DFT results

[r2SCAN] Sn1 Ti2 Zn3 (space group Cmcm): cell volume per atom = 16.1 Å³/atom
[r2SCAN+U] Mg6 Mn1 O9 V2 (space group C2/m): largest atomic magnetic moment = 4.18 μB, saturation magnetic polarisation Js = 0.00 T, E(lowest non-FM order) − E(FM) = -172 meV per magnetic atom
[r2SCAN] As1 Cr1 Ti1 (space group P-62m): D_calc = 6.48 g/cm3, signed distance to the hull of all other phases (positive above) = 82 meV/atom, cohesive energy = 4.31 eV per atom, total DOS at the Fermi energy = 0.68 per eV per atom
[r2SCAN] Al2 Se4 Zn1 (space group I41/a): ε_elec from r2SCAN = 4.30
[r2SCAN] Ga3 La1 O6 (space group Pbca): D_calc = 6.03 g/cm3, signed distance to the hull of all other phases (positive above) = 32 meV/atom, cohesive energy = 5.44 eV per atom
[r2SCAN+rVV10] Bi1 S6 Tl1 Zr2 (space group P21/m), NSP calculation: formation enthalpy = -1.27 eV per atom
[r2SCAN+U+rVV10] B4 Co1 F2 O6 (space group P-3) (remark: the magnetic order is undecided): magnetization M = 0.23 μB per atom
[r2SCAN+rVV10] CoTiW2S6 (space group P63): formation enthalpy = -0.97 eV per atom
[r2SCAN] Ba2 Mg1 N3 Sm1 (space group C2/m): cell volume per atom = 18.7 Å³/atom
[r2SCAN+U] Mn2 O5 Si1 (space group Pnnm): cell volume per atom = 12.2 Å³/atom
[r2SCAN+rVV10] Mn1 Te2 Ti1 (space group Pmna): D_calc = 5.82 g/cm3, signed distance to the hull of all other phases (positive above) = 83 meV/atom, cohesive energy = 3.96 eV per atom, total DOS at the Fermi energy = 0.39 per eV per atom
[r2SCAN] Bi1 Sn1 Y2 (space group R-3m): cell volume per atom = 30.8 Å³/atom